According to r²SCAN, HfIn<sub>4</sub>Rh<sub>5</sub> [P4/mmm, No. 123] has an average Bader volume of Hf of 12.4 Å^3, an average Bader volume of Rh of 18.6 Å^3 and an average Bader volume of In of 15.3 Å^3. At the r²SCAN level, CaSc2Pd4Ga [R-3m] shows an average Bader volume of Ca of 12.8 Å^3, an average Bader volume of Sc of 11.0 Å^3, an average Bader volume of Pd of 23.7 Å^3 and an average Bader volume of Ga of 14.4 Å^3. At the r²SCAN level, CuS<sub>4</sub>Sc<sub>5</sub> [C2/m, No. 12] shows an average Bader volume of Cu of 25.6 Å^3, an average Bader volume of Sc of 10.9 Å^3 and an average Bader volume of S of 24.7 Å^3. At the r²SCAN level, SrAgGe [Imm2] shows an average Bader volume of Sr of 19.1 Å^3, an average Bader volume of Ag of 25.6 Å^3 and an average Bader volume of Ge of 26.9 Å^3. According to r²SCAN, Ag<sub>3</sub>Al<sub>2</sub>Au<sub>8</sub> [P2/m, No. 10] has an average Bader volume of Ag of 17.3 Å^3, an average Bader volume of Au of 22.1 Å^3 and an average Bader volume of Al of 5.7 Å^3. According to r²SCAN, CLa<sub>3</sub>Mg [Pm-3m, No. 221] has an average Bader volume of La of 29.5 Å^3, an average Bader volume of Mg of 41.3 Å^3 and an average Bader volume of C of 19.2 Å^3. At the r²SCAN level, AlPtSc<sub>2</sub> [Pmm2, No. 25] shows an average Bader volume of Sc of 11.3 Å^3, an average Bader volume of Pt of 30.0 Å^3 and an average Bader volume of Al of 21.2 Å^3. At the r²SCAN level, LaNiSi<sub>2</sub> [Cmmm, No. 65] shows an average Bader volume of La of 20.7 Å^3, an average Bader volume of Ni of 13.9 Å^3 and an average Bader volume of Si of 18.9 Å^3. According to r²SCAN, Be<sub>2</sub>Co [Cmcm, No. 63] has an average Bader volume of Co of 20.4 Å^3 and an average Bader volume of Be of 2.2 Å^3. At the r²SCAN+rVV10 level, CsP [P2<sub>1</sub>2<sub>1</sub>2<sub>1</sub>, No. 19] shows an average Bader volume of Cs of 37.7 Å^3 and an average Bader volume of P of 30.4 Å^3. At the r²SCAN+rVV10 level, CsSrGaSe3 [Cmcm] shows an average Bader volume of Cs of 39.5 Å^3, an average Bader volume of Sr of 19.0 Å^3, an average Bader volume of Ga of 15.3 Å^3 and an average Bader volume of Se of 41.4 Å^3. According to r²SCAN+rVV10, Ag<sub>2</sub>Cl<sub>5</sub>La [C2/c, No. 15] has an average Bader volume of Ag of 19.7 Å^3, an average Bader volume of La of 20.8 Å^3 and an average Bader volume of Cl of 30.3 Å^3. According to r²SCAN, YCuAl3 [I4mm] has an average Bader volume of Y of 16.5 Å^3, an average Bader volume of Cu of 26.8 Å^3 and an average Bader volume of Al of 15.7 Å^3. According to r²SCAN, ScSnTa [P4/nmm, No. 129] has an average Bader volume of Sc of 12.6 Å^3, an average Bader volume of Ta of 19.9 Å^3 and an average Bader volume of Sn of 32.1 Å^3. According to r²SCAN+rVV10, Fe<sub>2</sub>RaSe<sub>4</sub> [I4/m, No. 87] has an average Bader volume of Ra of 32.0 Å^3, an average Bader volume of Fe of 12.3 Å^3 and an average Bader volume of Se of 31.1 Å^3. According to r²SCAN, Cs<sub>2</sub>O<sub>12</sub>Pa<sub>3</sub>Re [R-3m, No. 166] has an average Bader volume of Cs of 42.0 Å^3, an average Bader volume of Pa of 15.9 Å^3, an average Bader volume of Re of 8.6 Å^3 and an average Bader volume of O of 17.1 Å^3.